Computed values

m-HfO₂ (001) slab in vacuum (P21/c, 6 cation layers), before adsorption | r2SCAN+rVV10 (remark: not checked against measurements; the k-mesh can miss a band edge) | electron affinity (from the bulk band edge, mean of both faces): 3.23 eV
substrate-free Hf₀.₅Zr₀.₅O₂ film with a thickness of 8 cation layers, cut parallel to the (110) plane of the polar Pca21 crystal, polar along c, Hf and Zr ordered in alternate layers, after adsorption of 3 NH₃ on each face of the 37 Å² cell | one-shot HSE06 on r2SCAN+rVV10 orbitals and geometries (remark: not checked against measurements; some molecules are loosely bound and turn easily; sensitive to the arrangement of H; the k-mesh can miss a band edge) | electron affinity (from the bulk band edge, mean of both faces): 0.35 eV
a free-standing (110) film of 8 cation layers cut from tetragonal (P42/nmc) ZrO2, indexed on a 3.6 × 3.6 × 5.2 Å cell, with 2 × (O replaced by 2 F) on each face per 26 Å² cell | r2SCAN+rVV10 (remark: not checked against measurements; it may have no barrier to the lower form; only metastable; the k-mesh can miss a band edge) | electron affinity (from the bulk band edge, mean of both faces): 3.63 eV
substrate-free ultrathin film of anatase-type TiO₂ (parent space group I41/amd, (100) orientation, 8 cation layers), 1:1 replacement of oxygen by NH, 4 per side in a 72 Å² (2×1) cell | one-shot HSE06 on r2SCAN+rVV10 orbitals and geometries (remark: not checked against measurements; sensitive to the arrangement of H; one-shot gaps come out too wide in this compound; the k-mesh can miss a band edge) | electron affinity (mean of both faces): 3.17 eV | calculated band gap (counting any surface states): 3.38 eV
a free-standing (11-20) film of 3 cation layers cut from wurtzite (P63mc) ZnO, bare | HSE06 on r2SCAN+rVV10 geometries (remark: not checked against measurements; the k-mesh can miss a band edge) | electron affinity (from the bulk band edge, mean of both faces): 4.14 eV
a free-standing (01-11) film of 6 cation layers cut from hexagonal (P-3m1) La2O3, indexed on a 3.9 × 3.9 × 6.1 Å cell, at -2% biaxial strain, bare | HSE06 on r2SCAN+rVV10 geometries (remark: not checked against measurements; the k-mesh can miss a band edge) | electron affinity (from the bulk band edge, mean of both faces): 0.72 eV
unsupported 8-cation-layer slab model of the (011̄2) surface of α-Al₂O₃ (corundum, R3̄c), Miller indices referred to a 4.8 × 4.8 × 13.0 Å cell, 2 H₂O adsorbed per 24 Å² surface cell on each side | r2SCAN+rVV10 (remark: not checked against measurements; sensitive to the arrangement of H; the k-mesh can miss a band edge) | electron affinity (from the bulk band edge, mean of both faces): -0.41 eV
unsupported MgO(210) film (NaCl structure, Fm-3m, 16 cation layers), 2×1 slab, coverage of 2 H₂O per 39 Å² on each face | one-shot HSE06 on r2SCAN+rVV10 orbitals and geometries (remark: not checked against measurements; sensitive to the arrangement of H; the k-mesh can miss a band edge) | electron affinity (from the bulk band edge, mean of both faces): -0.73 eV